Ti2OsPtSb2 (I-42d) / r2SCAN / electric field gradient (EFG) V_zz at titanium nuclei -2.07 ×10²¹ V/m² / titanium electric field gradient (EFG) asymmetry parameter 0.93 / size of the Ti NMR quadrupolar coupling C_Q 12.3 MHz / highest-frequency Ti NQR line 2.40 MHz / electric field gradient (EFG) V_zz at antimony nuclei -7.69 ×10²¹ V/m² / antimony electric field gradient (EFG) asymmetry parameter 0.85
ErNiAl2 (Cmcm) / r2SCAN / electric field gradient (EFG) V_zz at nickel nuclei 2.90 ×10²¹ V/m² / nickel electric field gradient (EFG) asymmetry parameter 0.17 / size of the Ni NMR quadrupolar coupling C_Q 11.4 MHz / highest-frequency Ni NQR line 5.72 MHz / electric field gradient (EFG) V_zz at aluminum nuclei 2.13 ×10²¹ V/m² / aluminum electric field gradient (EFG) asymmetry parameter 0.16
Ca2Mg3Rh2 (C2/m) / r2SCAN / electric field gradient (EFG) V_zz at calcium nuclei -2.73 ×10²¹ V/m² / calcium electric field gradient (EFG) asymmetry parameter 0.50 / size of the Ca NMR quadrupolar coupling C_Q 2.69 MHz / highest-frequency Ca NQR line 0.562 MHz / electric field gradient (EFG) V_zz at rhodium nuclei -5.11 ×10²¹ V/m² / rhodium electric field gradient (EFG) asymmetry parameter 0.64
LaZrTe3 (C2/m) / r2SCAN+rVV10 / electric field gradient (EFG) V_zz at lanthanum nuclei 2.09 ×10²¹ V/m² / lanthanum electric field gradient (EFG) asymmetry parameter 0.04 / size of the La NMR quadrupolar coupling C_Q 10.4 MHz / highest-frequency La NQR line 2.23 MHz / electric field gradient (EFG) V_zz at zirconium nuclei -4.93 ×10²¹ V/m² / zirconium electric field gradient (EFG) asymmetry parameter 0.33
cotunnite-type thorium(IV) sulfide / r2SCAN / electric field gradient (EFG) V_zz at thorium nuclei -18.8 ×10²¹ V/m² / thorium electric field gradient (EFG) asymmetry parameter 0.46 / size of the Th NMR quadrupolar coupling C_Q 1412 MHz / highest-frequency Th NQR line 408 MHz
MnTi5(PO4)6 (P1) / r2SCAN+U / electric field gradient (EFG) V_zz at manganese nuclei 3.88 ×10²¹ V/m² / manganese electric field gradient (EFG) asymmetry parameter 0.05 / size of the Mn NMR quadrupolar coupling C_Q 30.9 MHz / highest-frequency Mn NQR line 9.28 MHz
Y2FeAl3 (P63/mmc) / r2SCAN / electric field gradient (EFG) V_zz at yttrium nuclei 4.66 ×10²¹ V/m² / yttrium electric field gradient (EFG) asymmetry parameter 0.03 / electric field gradient (EFG) V_zz at iron nuclei -2.74 ×10²¹ V/m² / iron electric field gradient (EFG) asymmetry parameter 0.07 / electric field gradient (EFG) V_zz at aluminum nuclei -1.72 ×10²¹ V/m² / aluminum electric field gradient (EFG) asymmetry parameter 0.60
Li2V18O39 (C2/m) / r2SCAN+U / electric field gradient (EFG) V_zz at lithium nuclei 0.09 ×10²¹ V/m² / lithium electric field gradient (EFG) asymmetry parameter 0.99 / size of the Li NMR quadrupolar coupling C_Q 0.090 MHz / highest-frequency Li NQR line 0.052 MHz